Compound & Space group & Case & Functional & Result & experiment \\
\hline
Zn3As2S2 & I41/amd & - & r2SCAN+rVV10 & average volume per atom 20.8 Å³ per atom & - \\
Nd$_{2}$WO$_{6}$ & I4$_{1}$/acd & - & r²SCAN & enthalpy of formation -3.20 eV/atom & Nd2WO6 (C2/c): formation enthalpy -2831 kJ/mol \\
BaCaMgWO6 & #1 & - & r²SCAN & net spin moment 0.00 μB/atom & - \\
AlAs & Pbam & - & HSE06 & calculated minimum vertical gap between the valence and conduction bands 2.35 eV & AlAs (F-43m): smallest direct gap 3.0 eV (approximate) \\
PdBi & P6$_{3}$/mmc & - & r²SCAN & rigidity modulus 26 GPa; E 72 GPa & - \\
PbSn2GeTe4 & R3m & - & r2SCAN+rVV10 & enthalpy of formation -0.26 eV/atom & - \\
Ca$_{3}$Ga$_{3}$Ge$_{2}$TaO$_{14}$ & P321 & point defect $\mathrm{H_{i}}$ & the study of a defect in HSE06 (with r2SCAN's lattice and size correction) & depth of the defect donor level from the conduction band edge (HSE06 hybrid functional) 1.07 eV; acceptor transition level of the defect above the valence band maximum (HSE06) 4.43 eV; HSE06 depth of the defect's deepest level from the nearer band edge 1.07 eV; HSE06 ΔE$_{form}$(H_i, q = +1) at the top of the valence band with the chemical potential taken from H$_{2}$ gas -2.86 eV & - \\
AgCu$_{2}$TaSe$_{4}$ & P-42m & - & DD-r2SCANH with spin-orbit coupling & calculated band gap 2.68 eV & - \\